DFT results

formula & symmetry & system & method & remark & result \\
\hline
bilayer of a-SiO$_{2}$ on top of a-InGaZnO$_{4}$ & - & O atom (bonded to 1 H at 1.01 Å, 2 In at 2.12 to 2.19 Å and 1 W at 2.37 Å; bonded to the added H and W; 6.0 Å into the amorphous InGaZnO4 from the other interface) at W on Ga's site with added H (charge +3; spin moment 1 μB; 6.8 Å into the amorphous InGaZnO4 from the interface) in a stack & r²SCAN ΔSCF on HSE06 geometries & atoms' shifts narrowly missed their lab check; one small model of the interface; the mean of any spin-split line; includes a wider rearrangement of the stack; an unsure alignment & change in the same atom's O 1s binding energy on introducing the defect 2.34 eV \\
cubic Y2O3 & Ia-3 & N on O's site next to a vacancy of Y, charge -3, spin 1/2, on the Y site with 6 O at a mean 2.28 Å, about C1 symmetry, nucleus: N with 3 Y at 2.22 to 2.31 Å, part of the defect and with the most spin & PBEsol on HSE06 geometries & - & ¹⁴N Fermi contact hyperfine constant 14.8 MHz; dipolar hyperfine coupling T of ¹⁴N (A∥ = A$_{iso}$ + 2T) 33.8 MHz; ¹⁴N nuclear quadrupole coupling constant 6.49 MHz; Voronoi spin population of the atom 0.857 electrons \\
Sn-doped (21-31) twin boundary in hcp Ru & - & solute coverage 1.07 atoms/nm² & DFT (r2SCAN) & this method missed its lab check & segregation energy at the most stable site, relative to the most stable site in bulk Ru (negative = bound) -1.15 eV \\
Ni(tmeda)Cl2 adsorbed on Ni/Si-terminated NiSi(111) precovered with 2.6 N(CH3)2 per nm² & - & 1.54 nm² cell, tmeda: tetramethylethylenediamine & r²SCAN+rVV10//rev-vdW-DF2 & the same calculation in rev-vdW-DF2 missed its lab check on clean surfaces; an adsorbed state may be short-lived; may be bound too weakly, as this method favours another spin & adsorption energy E$_{ads}$ (negative = bound) -0.40 eV \\